[VASP (PBE, rigid bands)] Cl|Si5|NC at −2% strain with 16×10¹² holes per cm²: Stark contribution to the band-gap shift = -54 meV, Vg = -2.11 V, capacitive effective thickness = 1.66 nm
[VASP (PBE, rigid bands)] CH3/Si2/Br channel (2% tensile strain, 2.5E13 electrons/cm²): Stark contribution to the band-gap shift = -39 meV, Vg = 3.69 V, capacitive effective thickness = 1.63 nm
[r²SCAN] H|Ge1Si1|Br at −2.5% strain with 20×10¹² holes per cm²: Stark contribution to the band-gap shift = 37 meV